HISS gives the (11-20) surface of VTa2NbC4 (R3m) (4.6 Å film) a work function of 4.09 eV.

DFT-HSE06 gives the (001) surface of ScSbO4 (P21/c) (7.9 Å film) a theoretical band gap of 3.83 eV.

sX-LDA predicts that a (100)-oriented cadmium telluride surface (No. 62) (14.1 Å slab) has an ionization potential of 6.23 eV. Experimentally, CdTe (F-43m) has an ionisation energy of 5.7 eV.

r²SCAN+rVV10 gives Cd substituting for Sc in Sc2In2GaN5 (Immm) (1 in 6) a substitution energy of 6.35 eV.

PET-OMAD-S (machine-learned potential) gives a neutral missing Rh atom in Mg2RhAu (No. 123) (32-atom cell, μi = μi(pure element)) a formation energy of 1.25 eV.

PET-OMat-S (machine-learned potential) gives VNiPtSi3 (I212121) a transverse speed of sound in a polycrystal of 2.542 km/s and an elastic Debye temperature of 346.4 K.

N12 predicts that a neutral missing Pd atom in ScPdGa4 (No. 11) (24-atom simulation cell) has a density of states within about 0.4 eV of the Fermi level of 0.361 states/eV per atom.

PET-OMAD-S (machine-learned potential) gives Be substituting for Al (site 1 of 3) in GaAl5As4Sb2 (No. 3) (1-in-10 replacement) a substitution energy of 0.78 eV.

r²SCAN+SOC gives a neutral Sc-on-Zn antisite in Sc5Pd4Zn (P4/mmm) (40-atom cell, from the pure elements) (remark: doubtful: it includes the strain energy of another functional's geometry) a formation energy of 1.83 eV.

DFT-r2SCAN predicts that neutral antisite Nb on the Ge sublattice in Nb6PtGe (No. 200) (32-atom simulation cell) has a mean outward shift of the defect site's first shell of neighbours of 0.045 Å and a largest shift of a host atom of 0.054 Å.

DFT-r2SCAN predicts that sodium hexafluorostannate (No. 136) has a lattice constant a of 5.023 Å and a lattice constant c of 10.05 Å. Experimentally, it has a = 5.06, c = 10.11 Å (trirutile).

PET-OMat-S+D3(BJ) (machine-learned potential) predicts that N substituting for S (site 2 of 3) in Ga8Te5S3 (No. 156) (1-in-9 replacement) has a substitution energy of 2.54 eV.

DFT-HSE06 predicts that a neutral S interstitial in Mg2STe (I-42d) (32-atom cell) has a theoretical widest gap near the Fermi level of 2.833 eV and a theoretical gap between filled and empty levels of 2.833 eV.

r²SCAN+SOC gives Ge substituting for C (site 4 of 6) in Zr2Ta2AlC3 (No. 156) (1-in-24 replacement) a density of states within about 0.4 eV of the Fermi level of 0.325 states/eV per atom.

DFT-r2SCAN predicts that the (10-11) surface of Ti3In2 (R-3m) (7.8 Å film) (remark: doubtful: it includes the strain energy of another functional's geometry) has a surface energy of 1.47 J/m2.

MACE-MPA-0 (machine-learned potential) predicts that SrTeSe (No. 9) has a volume of 33.7 Å³/atom.